r2SCAN+D3(BJ) run on Zr2S4Br3Cl [P1] finished: calculated VBM–CBM gap = 1.7 eV
DD-r2SCANH run on rubidium yttrium scandium selenide (Rb2YScSe4) [P2/m, #10] finished: calculated minimum vertical band gap = 3.130 eV